With r2SCAN meta-GGA, we obtain for the (10-11) surface of Nb6Cr7 (R-3m) (4.2 Å film) an average nearest-neighbour interatomic distance of 2.322 Å, a distance between the top and bottom atomic planes of the slab of 3.445 Å and a shortest nearest-neighbor distance of 2.128 Å.

With r2SCAN meta-GGA, we obtain for the Mg$_{\mathrm{Mn}}$ defect (next to 6 Co and 2 Mn) in Mn$_4$Co$_3$ (R-3, No. 148) (1/16 substitution) a substitution energy E$_{sub}$ of 0.90 eV.

With rVV10, we obtain for Ti$_4$P$_3$ (I-43d, No. 220) a density of states within about 0.4 eV of the Fermi energy of 0.742 states/eV per atom.

Calculations on the (001) surface of ZnO (Pnma) (13.0 Å film) with HSE06 hybrid DFT yield a VBM depth below vacuum of 6.16 eV. Experiment gives ZnO (P63mc) an ionisation energy of 7.7 eV (hole-blocking layer, quoted as HOMO level).

With r2SCAN meta-GGA, we obtain for Co substituting for Nb in KNbO3 (P4mm) (25% Co) a net spin magnetic moment per cell of 2 Bohr magnetons and a largest local magnetic moment (spin contribution) of 1.184 Bohr magnetons.

With r2SCAN meta-GGA, we obtain for the (0001) surface of Hf6In2N (P-3m1) (5.1 Å film) a surface energy of 1.82 J/m^2.

With HSE06 hybrid DFT, we obtain for the Zn$_{\mathrm{Cd}}$ defect (next to 4 Te) in PbCd$_2$STe$_2$ (P3m1, No. 156) (1/8 substitution) a cell parameter a of 4.634 Å, a cell parameter along the c axis of 11.33 Å, an average bond length at the dopant site (4 nearest neighbors) of 2.703 Å and a per-atom volume change ΔV/V$_0$ of -1.483 %.

With OFR2, we obtain for the C$_{\mathrm{N}}$ defect (site 5 of 5) in HfZr$_3$NbN$_5$ (Cm, No. 8) (1/15 substitution) a density of states within about 0.4 eV of the Fermi energy of 0.335 states/eV per atom.

With r2SCAN meta-GGA, we obtain for the (001) surface of Sc3MnC3 (Cmcm) (9.3 Å film) a surface energy of 1.48 J/m^2.

Calculations on CuAgSiSSe$_2$ (P2$_1$, No. 4) with HSE06 hybrid DFT yield an average distance from Cu to its 4 nearest neighbors of 2.418 Å and an average distance from Ag to its 4 nearest neighbors of 2.651 Å.

With AM05, we obtain for the neutral V$_{\mathrm{Hg}}$ defect in MgSn$_2$HgTe$_4$ (P2/m, No. 10) (32 atoms per supercell, pure elements as reference) (remark: doubtful: it includes the strain energy of another functional's geometry) a formation enthalpy of 0.17 eV.

Calculations on HfTi$_3$CrN$_4$ (Cm, No. 8) with HSE06 hybrid DFT yield a calculated energy gap of 0.00 eV.

Calculations on W substituting for Hf in HfTi4C5 (R-3m) (1 in 4) with r2SCAN+SOC yield a density of states within about 0.4 eV of the Fermi energy of 0.168 states/eV per atom.

With HSE06 hybrid DFT, we obtain for the Ru$_{\mathrm{Ge}}$ defect in Zr$_3$GeO$_8$ (I-42m, No. 121) (1/4 substitution) a substitution energy E$_{sub}$ of 3.75 eV.

Calculations on the (001) surface of Ta4NbGe3 (I4/mcm) (11.4 Å film) with DFT (PBEsol) yield a surface energy of 2.07 J/m^2.

Calculations on the (001) surface of Ir4Rh3 (I4/mmm) (13.3 Å film) with DFT-LDA (remark: doubtful: it includes the strain energy of another functional's geometry) yield a surface energy of 3.06 J/m^2.

Calculations on the neutral V$_{\mathrm{Sc}}$ defect (site 2 of 3) in Sc$_4$InBiO (P2$_1$/m, No. 11) (28 atoms per supercell, pure elements as reference) with DFT (PBEsol) (remark: doubtful: it relaxed to a cell whose proportions differ from the given one's by over 8%) yield a formation enthalpy of 1.18 eV.

Calculations on the (010) surface of Rh2CuAl8 (C2/m) (20.4 Å film) with DFT (PBEsol) yield a density of states within about 0.2 eV of the Fermi energy of 0.350 states/eV per atom.

Calculations on a (100)-oriented YFeIrSi$_2$ surface (I-4m2, No. 119) (4.0-Å-thick slab) with r2SCAN meta-GGA yield a surface energy of 1.89 J/m^2.

Calculations on a (10-10)-oriented NbCrSi surface (P-62m, No. 189) (11.4-Å-thick slab) with DFT (PBEsol) yield an average nearest-neighbour interatomic distance of 2.451 Å, a distance between the top and bottom atomic planes of the slab of 9.914 Å and a shortest nearest-neighbor distance of 2.321 Å.

Calculations on a (110)-oriented YScRhPt surface (P4mm, No. 99) (7.0-Å-thick slab) with r2SCAN meta-GGA yield a surface energy of 1.33 J/m^2.

With r2SCAN meta-GGA, we obtain for Cd substituting for Cu in ScCuSnS3 (P21/m) (1 in 6) a cell parameter a of 3.879 Å, a lattice parameter b of 9.845 Å, a cell parameter along the c axis of 6.726 Å, an average bond length at the dopant site (4 nearest neighbors) of 2.485 Å and a per-atom volume change ΔV/V$_0$ of 2.674 %.

Calculations on La substituting for Y (site 2 of 2) in Y6As5S (C2/m) (1 in 18) with DFT (PBEsol) yield a substitution energy E$_{sub}$ of 0.24 eV.

With DFT (PBEsol), we obtain for the (010) surface of La2WN4 (Fddd) (5.3 Å film) an electron affinity of 3.24 eV.